Calculated properties

We ran r²SCAN on an iridium substitutional on silicon in ditantalum silicide [I4/mcm] (1 in 8) and found that its substitution energy is 0.34 eV.

When a molybdenum substitutional on zirconium in barium scandium zirconium oxide (Ba2ScZrO6) [Fm-3m] (1 in 4) is calculated with r²SCAN (remark: doubtful), the substitution energy is -0.31 eV.